Computed values

r2SCAN+rVV10 gives Y₂RhBi [P2₁/m] a shortest Y–Rh bond length of 2.84 angstrom and a shortest Rh–Bi bond length of 2.96 angstrom.